First-principles data

* CaPtMnSi2 [I-4m2]: HSE06 hybrid DFT density of states within about 0.2 eV of the Fermi level 0.327 states/eV per atom, spin polarisation near the Fermi level 25.76 %, largest spin moment on one atom 4.019 μB
* Ag2Zn3Al [R-3m]: HSE06 hybrid DFT density of states within about 0.2 eV of the Fermi level 0.243 states/eV per atom